compound; system; method; remark; BE(Hf 4f7/2) relative to E_vac of the surface prior to adsorption (single-line experimental calibration) [eV]
hydroxylated m-HfO2(-111) with 2.3 terminal OH, 2.3 bridging OH and 2.3 H2O per nm²; "surface Hf atom (bonded to 6 O, and to O of the adsorbate; 2.0 Å below the adsorbate-free surface's top heavy atom) beside intact adsorbed Mo(CO)6, surface coverage 0.76 nm⁻²"; r2SCAN ΔSCF on r2SCAN+rVV10 geometries; "its lab check passed, but had no case like this; its calibration, in a metal, may not carry over; less sure for a transition metal in a compound"; 21.16